## hydroxylated (0001) slab of hexagonal La2O3 (OH coverage: 10.0 nm⁻²), surface O atom (bonded to 2 La, and to Ta of the adsorbate; 0.2 Å below the adsorbate-free surface's top heavy atom) beside the adsorbed product of the step O-Ta(NtBu)(NEt2)2* + H2O → O-Ta(NtBu)(NEt2)(OH)* + HNEt2 (earlier: Ta(NtBu)(NEt2)3 binds at O-H and loses NEt2 as HNEt2), at a coverage of 0.83/nm²
PBEsol ΔSCF on r2SCAN+rVV10 geometries results
remark: its lab check passed, but had no case like this; one of several forms of this termination; the surface is metastable, as it has a lower form; the product may have lower forms; a little less sure, as it converged slowly
O 1s core-level binding energy (CLBE, from the surface's pre-adsorption vacuum level, aligned to one measured peak): 533.17 eV

## amorphous oxide of Ga and Zn in the atomic ratio 1:1, O atom (bonded to 3 Ga; 3.61 Å from the defect) at interstitial H (charge -1; as H on metal; nearest metals Zn at 1.6 Å, Zn at 2.0 Å, Zn at 3.2 Å, Ga at 3.2 Å and Zn at 3.5 Å)
HSE06 on r2SCAN geometries results
remark: such values missed their lab check; a learned potential made the glass; usually not the lowest form at this charge
C_Q (e²qQ/h) of ¹⁷O: 5.85 MHz

## non-crystalline In–Ga–Zn oxide with [In]:[Ga]:[Zn] = 10:1:1, In atom (with a share of the trapped electrons; neighbours O at 2.09, 2.10, 2.10 and 2.32 Å; nearest metal In at 3.02 Å; 2.13 Å from the defect) at an O vacancy holding one H (charge -1; as H on metal; the missing O was bonded to 2 In and 1 Ga; nearest metals In at 1.6 Å, In at 2.1 Å, Ga at 2.4 Å, Zn at 3.6 Å and In at 3.9 Å)
HSE06 on r2SCAN geometries results
remark: such values missed their lab check, which had only other elements; a learned potential made the glass; it may ionize in a larger cell; metals trap two of the electrons, and in HSE06 such forms are almost never as stable as charge +1
¹¹⁵In C_Q: 128 MHz
quadrupolar asymmetry parameter ηQ: 0.73

## tetragonal germanium dioxide, substitutional As on the Ge site next to a vacancy on the Ge sublattice (AsGe–VGe), charge -2, spin 1/2, about C1 symmetry, nucleus: O with 2 Ge at 1.91 to 1.92 Å, with the most spin
r2SCAN on HSE06 geometries results
remark: in a test radical the isotropic part was over 25% off the all-electron value
¹⁷O hyperfine coupling (Axx + Ayy + Azz)/3: -95.6 MHz
¹⁷O anisotropic hfi parameter (A∥ − a)/2: -120 MHz

## dissociation of adsorbed SiH3CH3 into SiH2CH3* and H* on the Co/Si-terminated (100) surface of CoSi at an EtCp precoverage of 1.9 nm⁻², 1.56 nm² surface supercell
harmonic transition-state theory on RPBE//rev-vdW-DF2 results
log10 of the reverse rate constant in s⁻¹ at 300 °C, per site at unit coverages: 7.8
log10 of the reactive sticking probability at 300 °C, assuming no blocking by the layer: -2.6

## SiH2I2 adsorbed on Ni/Si-terminated NiSi(111) precovered with 8.6 CO per nm², 1.16 nm² cell
RPBE//rev-vdW-DF2 results
remark: the same calculation in rev-vdW-DF2 missed its lab check on clean surfaces; the surface itself rearranges; it may split as it lands
adsorption energy ΔE_ads (exothermic negative): 0.36 eV

## a Ge dangling bond (backed by three O) near the interface of nitrided GeO2 on Ge(001), 5.1 Å into the amorphous GeO2 from interface 1, total charge 0, reaction: Ge• + HCl → Ge-Cl + H
RPBE results
remark: one path at one site in one model; the released atom ends up bonded, not free; not checked against measurements
forward reaction barrier: 0.99 eV
backward barrier: 1.10 eV
energy of reaction (final minus initial state): -0.11 eV

## Pca2₁ Hf0.5Zr0.5O2 with an uncompensated oxygen-vacancy concentration of 1.56% of the O sublattice, (001) film, biaxial strain ε = 0%, one Hf16Zr16O63 quasirandom cell, lowest-lying unconstrained +P to −P path found, 32 f.u.
HSE06 on r2SCAN+rVV10 geometries results
remark: not checked against measurements; a path that begins at a vacancy wasn't tried
ΔEsw (switching barrier): 39.4 meV per formula unit

## m-zirconia, substitutional vanadium on the Zr site, charge +2, spin 1/2, about C1 symmetry, nucleus: Zr with 7 O at 2.03 to 2.23 Å, 2.22 Å from the atom with the most spin
DD-PBE0 on HSE06 geometries results
remark: a lower, rearranged state exists
integrated spin magnetization in the atom's Voronoi volume: -0.011 electrons

## amorphous phase of MgSiO3, reaction Si-O + HBr → Si-Br + H-O of one molecule with one Si-O bond, after reaction, 1.61 Å bond chosen as representative, attacked SiO_4 site, leaving O bound to 1 Si and 2 Mg at 112° and 125° to the reacting bond
r2SCAN+rVV10 results
remark: a learned potential made the glass; other bonds change too; the molecule splits at another bond first
r(Si_attacked–O_leaving): 4.45 Å
Si···Br separation of the attacked centre and the guest molecule's Br: 2.20 Å
separation of the migrating hydrogen from the molecule-derived bromine: 6.09 Å
O(leaving)–H(transferred) distance: 0.97 Å

## the reaction Ir(acac)3* → Ir(acac)2* + acac* on Ir(211) precovered with 5.5 NH per nm², 1.82 nm² cell, acac: acetylacetonate
optB88-vdW//rev-vdW-DF2 results
remark: the same calculation in rev-vdW-DF2 missed its lab check on clean surfaces' barriers; the layer rearranges into a higher form than its reference, and a lower one may exist; the search may have missed a lower arrangement of the layer; DFT didn't follow the whole path; the clean surface's value is doubtful; it binds differently on the clean surface
coverage-induced shift of the transition-state energy from its clean-surface value, both relative to the gas phase: 2.50 eV

## aqueous cleavage of the Si-P bond of SiF3-PH2 (a cluster model of phosphorus-doped silicon) by F⁻, 1 M etchant, 3 more waters treated explicitly, associative channel
r2SCAN-D4/SMD//B3LYP-D4 results
remark: this method missed its lab check; no saddle was found, so a constrained structure stands in for it; in ωB97M-V/SMD it lies below a neighboring minimum, so is no barrier from that side
first transition-state free energy referenced to the reactants at infinite separation (silicon–fluorine bond formation, 25 °C): 31.1 kJ/mol

## reaction SiH2I2* → SiHI2* + H* on Si-terminated IrSi(011) (axes b < a < c) precovered with 4.4 PF3 per nm², 1.57 nm² surface supercell
RPBE//rev-vdW-DF2 results
remark: the barrier may be too low, as DFT didn't follow the whole path; it binds differently on the clean surface
coverage-induced shift of the transition-state energy from its clean-surface value, both relative to the gas phase: 2.41 eV

## non-crystalline In–Ga–Zn oxide with [In]:[Ga]:[Zn] = 1:3:2, Zn atom (bonded to 5 O; to 4 O without the defect; 3.70 Å from the defect) at an O vacancy holding one H (charge +1; as H on metal; the missing O was bonded to 2 Ga and 1 Zn; nearest metals Ga at 1.8 Å, Zn at 2.0 Å, Ga at 2.8 Å, Zn at 3.3 Å and Ga at 3.5 Å)
DFT-r2SCAN results
remark: not checked against measurements; a learned potential made the glass; includes a lasting rearrangement of the glass; without the cell's charged background, about 0.2 eV higher per unit of positive charge; with the core hole its sign may differ
initial-state Zn 1s core-level shift (CLS) from the mean Zn binding energy in the defect-free film: 0.02 eV
initial-state Zn 1s core-level binding energy shift relative to the same atom in the defect-free structure: -0.07 eV

## the reaction Hf(NH)Br3* → Hf(NH)Br2* + Br* on Hf/N-terminated HfN(100)
harmonic transition-state theory on rev-vdW-DF2 results
remark: this method missed its lab check on barriers
200 °C forward rate constant, log10(k/s⁻¹): 5.3
300 °C forward rate constant, log10(k/s⁻¹): 6.6
400 °C forward rate constant, log10(k/s⁻¹): 7.5
log10 of the reverse rate constant in s⁻¹ at 300 °C, per site at unit coverages: 11.2

## surface reaction Al(CH3)2Cl* → Al(CH3)2* + Cl* over NiAl(110) (Al/Ni termination) at an iPr-amd coverage of 1.2 per nm², 1.64 nm² cell, iPr-amd: N,N'-diisopropylacetamidinate
harmonic transition-state theory on optB88-vdW//rev-vdW-DF2 results
remark: the same calculation in rev-vdW-DF2 missed its lab check on clean surfaces' barriers; may be too fast, as any rise to the separated fragments isn't counted
200 °C forward rate constant, log10(k/s⁻¹): 8.1
300 °C forward rate constant, log10(k/s⁻¹): 9.0
400 °C forward rate constant, log10(k/s⁻¹): 9.5
log10 of the reactive sticking probability at 300 °C, assuming no blocking by the layer: -1.2

## non-crystalline In–Ga–Zn oxide with [In]:[Ga]:[Zn] = 4:1:1, In atom (bonded to 6 O; 3.23 Å from the defect) at an O vacancy holding one H (charge +1; as H on metal; the missing O was bonded to 3 In and 1 Zn; nearest metals In at 2.2 Å, In at 2.3 Å, Zn at 2.5 Å, In at 2.6 Å and Ga at 3.3 Å)
LAK on r2SCAN geometries results
remark: such values missed their lab check, which had only other elements; a learned potential made the glass
¹¹⁵In C_Q: 244 MHz

## interstitial H near the interface of HfO2/SiO2 on Si(110), 3.4 Å into the Si from interface 1, the upper (110) face of Si against SiO2, bonded to 2 Si at charge +1, bonded to 1 Si at charge -1
DFT-r2SCAN results
remark: one site in one model; a metastable level in HSE06; its depth differs with its charge; the same calculation in HSE06 missed its lab check
Fermi energy relative to the Si VBM at which charge states 0 and -1 are equally stable: 0.69 eV

## non-crystalline In–Ga–Zn oxide with [In]:[Ga]:[Zn] = 5:1:6, O atom (of those within 4 Å) whose 1s level changes most at an O vacancy (charge 0)
LAK ΔSCF on r2SCAN geometries results
remark: not checked against measurements; a learned potential made the glass; some sites may ionize in a larger cell; some sites include a lasting rearrangement of the glass
site-averaged O 1s CLS (26 sites, site BE minus mean O BE in the defect-free film): 0.12 eV
O 1s core-level binding energy shift relative to the O average in the defect-free film (minimum over 26 sites): -1.30 eV
O 1s core-level shift (CLS) from the mean O 1s BE of the defect-free film, maximum across 26 sites: 0.85 eV
site-to-site variation (1σ) in the O 1s core-level shift across 26 sites: 0.45 eV
chemical shift of the O 1s binding energy with respect to its average in the defect-free film, averaged over the 3 O atoms bound to 1 Ga and 3 Zn: 0.43 eV
O 1s ⟨ΔEb⟩ over the 3 sites with bonds to 2 In, 1 Ga and 1 Zn (zero at the mean O binding energy of the film without defects): 0.34 eV

## polar Pca2₁ phase of ZrO2 with 6.25 cat.% Tm and compensating vacancies on 1.56% of O sites, stress-free, one Zr30Tm2O63 SQS, monodomain, 1 = long axis, 3 = polarization direction with fluorite as the nonpolar reference
r2SCAN+rVV10 results
remark: not checked against measurements
e33: -1.47 C m⁻²
e31: -1.23 C m⁻²
e32: -1.76 C m⁻²
e15: -0.17 C m⁻²
e24: 0.71 C m⁻²

## sinoite (disilicon dinitride oxide), substitutional Fe on the Si site (FeSi), net magnetization 4 μB (q = 0), 5 μB (q = -1)
DD-r2SCAN results
remark: such values missed their lab check
vertical emission energy for radiative electron capture at charge state 0: 5.30 eV
vertical optical ionization energy, electron to the conduction band, initial charge state -1: 7.20 eV
vertical PL energy, valence band hole captured by the defect at q = -1: 0.84 eV
vertical optical transition energy for hole ionization at q = 0: 2.75 eV

## Mo(N(CH3)2)4(a) → Mo(N(CH3)2)3(a) + N(CH3)2(a) on Mo(110) at an Si precoverage of 11.4 nm⁻², 1.75 nm² surface supercell
r2SCAN+rVV10//rev-vdW-DF2 results
remark: the same calculation in rev-vdW-DF2 missed its lab check on clean surfaces' barriers; includes a transfer of charge that depends on the cell, and is probably overstated; the surface itself rearranges; DFT didn't follow the whole path
barrier height from the adsorbed reactant to the transition state: 0.26 eV

## non-crystalline In–Ga–Zn oxide with [In]:[Ga]:[Zn] = 1:4:1, O atom (neighbours Ga at 1.82 Å (which has 3 O), Ga at 1.86 Å (5 O), Zn at 2.02 Å (5 O); 2.86 Å from the defect) at interstitial H (charge -1; as H on metal; nearest metals Ga at 1.6 Å, Zn at 1.8 Å, Ga at 2.8 Å, Ga at 2.9 Å and In at 3.1 Å)
LAK ΔSCF on r2SCAN geometries results
remark: not checked against measurements; a learned potential made the glass; usually not the lowest form at this charge; includes a lasting rearrangement of the glass; without the cell's charged background, about 0.2 eV higher per unit of positive charge
ΔBE(O 1s) relative to the O mean in the defect-free film: -0.57 eV

## a shorted capacitor of tetragonal (P4mm) KNbO3 (001) between Ru-ended RuAl(001) electrodes, 16 cation planes thick, ending in NbO2 below and KO above, CsCl-type RuAl strained to fit the film, abrupt single-domain model, polarized toward the top interface
HSE06 band edges on the r2SCAN+rVV10 line-up results
remark: this method missed its lab check; the electrode is strained by up to 5.8%; sensitive to the k-mesh; carriers spilled into the film in r2SCAN+rVV10, so barriers and fields reflect a pinned band edge, not the interface
electron Schottky barrier height with polarization pointing away from the interface: 0.72 eV
conduction-band offset from the electrode Fermi level (P toward the interface): -0.05 eV
hole barrier height for polarization directed away from the interface: 2.19 eV
hole Schottky barrier height with polarization pointing toward the interface: 2.96 eV